First-principles data

r²SCAN gives Zr3AlO (space group Cmcm) a resistivity at 300 K (a) of 20 μΩ cm, a resistivity at 300 K (b) of 130 μΩ cm and a resistivity at 300 K (c) of 50 μΩ cm.